compound & symmetry & theory & spectral position of the reflectivity minimum [nm] & R_min at the reflectivity dip [%] \\
\hline
Hf5Zr3 & Pmm2 & r2SCAN meta-GGA & 670 & 56 \\
Sc3CO2 & Immm & r2SCAN meta-GGA & 650 & 5 \\
Sr2BiS4 & Pbam & r²SCAN+rVV10 & 620 & 12 \\
KCu2Se2 & I4/mmm & r2SCAN meta-GGA & 460 & 9 \\
Mn4GaAlC2 & P-6m2 & r2SCAN meta-GGA & 690 & 51 \\
SrYB12 & Fm-3m & r2SCAN meta-GGA & 740 & 6 \\
NaMn3V4O12 & C2/m & r²SCAN+U & 520 & 12 \\
Mg2RhIrO8 & Cmmm & r2SCAN meta-GGA & 400 & 17 \\
La6Si2SbTe3 & C2/m & r²SCAN+rVV10 & 630 & 31 \\
ScAg2Ga & F-43m & r2SCAN meta-GGA & 420 & 34 \\
TiZnSn & Amm2 & r2SCAN meta-GGA & 420 & 45 \\
TiRhGe & P-62m & r2SCAN meta-GGA & 570 & 50 \\
Ni2Pd & Fd-3m & r2SCAN meta-GGA & 620 & 60 \\
Hf4Rh3Cu & I4/mmm & r2SCAN meta-GGA & 440 & 30 \\
Ba3Nb4O12 & Im-3m & r2SCAN meta-GGA & 640 & 0.0 \\
YTa6C3S6 & C2/m & r2SCAN meta-GGA & 500 & 31 \\